DFT results

When one HF molecule in GeO2 glass (at one cell's bottleneck, in a ring of 9 Ge and 9 O atoms, centred 2.08 Å from the nearest atom of the undisturbed glass, closest contact H to O 2.19 Å, at the transition state) is calculated with r²SCAN+rVV10 (remark: a learned potential made the glass), the sum of the net Bader charges of the molecule's atoms is -0.02 e, the bond length of the molecule is 0.940 angstrom, the max. glass-atom displacement is 0.61 angstrom and the strain energy of the glass network is 0.21 eV.
When one NH3 molecule in glassy SiO_x at x = 1.75 (Si40O70 structural model) (at one cell's bottleneck, in a ring of 8 Si and 7 O atoms, centred 2.39 Å from the nearest atom of the undisturbed glass, closest contact H to O 1.98 Å, at the transition state) is calculated with r²SCAN+rVV10 (remark: the glass is a bond-switching model), the sum of the net Bader charges of the molecule's atoms is 0.02 e, the length of the molecule's longest bond is 1.018 angstrom, the max. glass-atom displacement is 0.36 angstrom and the strain energy of the glass network is 0.31 eV.
When one HCl molecule in amorphous SiO2 of ordinary density, built by bond switching (at one cell's bottleneck, in a ring of 7 Si and 7 O atoms, centred 2.27 Å from the nearest atom of the undisturbed glass, closest contact H to O 1.92 Å, at the transition state) is calculated with r²SCAN+rVV10 (remark: the glass is a bond-switching model; the top is approximate, as no saddle converged), the sum of the net Bader charges of the molecule's atoms is 0.00 e, the bond length of the molecule is 1.284 angstrom, the max. glass-atom displacement is 0.39 angstrom and the strain energy of the glass network is 0.48 eV.
When one H2O molecule in MgSiO3 glass (transition state with closest guest–host pair H···O at 1.69 Å, in one cell's bottleneck centred 1.51 Å from the nearest atom of the glass without the guest) is calculated with r²SCAN+rVV10 (remark: a learned potential made the glass; for the intact gas, which may also react with the glass; the gas reacts beyond the saddle; one of the path's saddles is unconfirmed, so the barrier may be too low; a lower path may be missing; the top is approximate, as no saddle converged), the sum of the net Bader charges of the molecule's atoms is -0.08 e, the length of the molecule's longest bond is 0.998 angstrom, the max. glass-atom displacement is 0.81 angstrom and the strain energy of the glass network is 1.98 eV.
We ran r²SCAN+rVV10 on one N2 molecule in InGaZnO4 glass (at one cell's bottleneck, in a ring of 4 Ga, 1 In, 1 Zn and 6 O atoms, centred 1.24 Å from the nearest atom of the undisturbed glass, closest contact N to O 2.04 Å, at the transition state) (remark: a learned potential made the glass; bonds of the glass change; a lower path may be missing) and found that its sum of the net Bader charges of the molecule's atoms is -0.18 e, its bond length of the molecule is 1.120 angstrom, its max. glass-atom displacement is 1.30 angstrom and its strain energy of the glass network is 3.14 eV.
When one triplet O2 molecule in As2Se3 glass (solute at rest in its lowest-energy site in one amorphous cell, centred 3.28 Å from the nearest atom of the solute-free host, minimum solute–host separation r(O–Se) = 3.31 Å) is calculated with r²SCAN+rVV10 (remark: a learned potential made the glass; the search can miss sites where the gas takes an electron or reacts), the sum of the net Bader charges of the molecule's atoms is -0.06 e, the fraction of the free-molecule spin retained on the molecule is 0.98, the bond length of the molecule is 1.227 angstrom, the max. glass-atom displacement is 0.25 angstrom and the strain energy of the glass network is 0.02 eV.
When one H2 molecule in La2Si2O7 glass (at one cell's bottleneck, in a ring of 3 La, 1 Si and 4 O atoms, centred 1.73 Å from the nearest atom of the undisturbed glass, closest contact H to O 1.99 Å, at the transition state) is calculated with r²SCAN+rVV10 (remark: a learned potential made the glass; bonds of the glass change; a lower path may be missing), the sum of the net Bader charges of the molecule's atoms is -0.02 e, the bond length of the molecule is 0.754 angstrom, the max. glass-atom displacement is 0.89 angstrom and the strain energy of the glass network is 0.76 eV.
We ran r²SCAN+rVV10 on one NH3 molecule in amorphous silicon nitride with excess silicon and 13 at.% incorporated H (SiN:H, simulated as Si52N56H16) (solute at rest in its lowest-energy site in one amorphous cell, centred 2.31 Å from the nearest atom of the solute-free host, minimum solute–host separation r(N–Si) = 1.99 Å) (remark: the glass is a bond-switching model; for the intact gas, which may also react with the glass) and found that its sum of the net Bader charges of the molecule's atoms is 0.00 e, its length of the molecule's longest bond is 1.029 angstrom, its max. glass-atom displacement is 0.34 angstrom and its strain energy of the glass network is 0.75 eV.